DFT results

## CaAg2InS4 in I-42m
HSE06 hybrid DFT results
C33: 77.87 GPa
C44: 5.64 GPa
Poisson's ratio (Hill): 0.374

## SnTe in P42/mmc
r2SCAN meta-GGA results
DOS near EF (about ±0.2 eV): 0.621 states/eV per atom
polarization-averaged intraband plasma energy: 4.799 eV
Drude plasma frequency for light polarized in the basal plane: 3.925 eV
ħω_p,c: 6.186 eV
directionally averaged resistivity–mean free path product: 16.10 10⁻¹⁶ Ω m²
ρ0λ within the basal plane: 22.55 10⁻¹⁶ Ω m²

## HgSbP in R3m, on the lattice of HgAsP
DFT (PBEsol) results
DOS near EF (about ±0.2 eV): 0.321 states/eV per atom
avg. Fermi velocity vF: 4.692 10⁵ m/s

## Ca3AlGa2Si2NbO14 in C2
MGGAC results
remark: doubtful
me*: 2.06 mₑ

## ScPb2TaO6 in Amm2
AM05 results
mean atomic volume: 13.6 Å³ per atom

## ordered BaLaIn0.5Ga1.5Al2 in I4mm
DFT (PBEsol) results
lowest optical-branch frequency at the BZ center (negative for an imaginary mode): 59.46 1/cm

## Y2CoZnC in P4/mmm
SCAN+rVV10 results
heat of formation: -0.42 eV atom⁻¹

## ordered In0.8Ga0.2As0.6Sb0.4 in R3m, at 3 GPa
r2SCAN meta-GGA results
lowest optical-branch frequency at the BZ center (negative for an imaginary mode): 25.84 1/cm

## In2BiSbS2 in Cm
HSE06+D3(BJ) results
remark: without LO-TO splitting
highest optical phonon frequency at Γ: 279 1/cm

## Y3Ag2Al in P4/mmm
HSE06 hybrid DFT results
remark: doubtful: it includes the strain energy of another functional's geometry
heat of formation: -0.41 eV atom⁻¹

## B3P2Sb in P3m1, -0.75% biaxial strain in the (0001) plane
MGGAC results
calculated minimum direct band gap: 2.297 eV

## ordered Mo0.75W0.25O3 in P1, +3% biaxial strain in the (001) plane
r2SCAN meta-GGA results
strain energy per atom: 3.616 meV/atom